| formula | method | W-C distance in the transition state (breaking bond) [Å] | magnitude of the transition state's imaginary frequency (rigid slab) [cm-1] | net Bader charge on the adsorbate in the transition state [e] | zero-point correction to the forward barrier [eV] |
|---|---|---|---|---|---|
| W–ring bond cleavage in adsorbed W(cyclo[CCHCHCHCHCH]) on W(110), giving W* and cyclo[CCHCHCHCHCH]* | rev-vdW-DF2 | 2.65 | 50 | -1.16 | -0.01 |